[r2SCAN on HSE06 geometries] polar orthorhombic HfO₂ (space group Pca2₁, #29), Si-Al pair (Si_Hf–Al_Hf), charge 0, spin 1/2, about C1 symmetry, nucleus: O with 1 Al at 1.89 Å and 2 Hf at 2.07 to 2.20 Å, 2.38 Å from the atom with the most spin (remark: a lower, rearranged state exists; the electron may be partly the host's own): nuclear quadrupole coupling constant of ¹⁷O = -1.45 MHz, spin density integrated over the atom's Voronoi cell = 0.191 electrons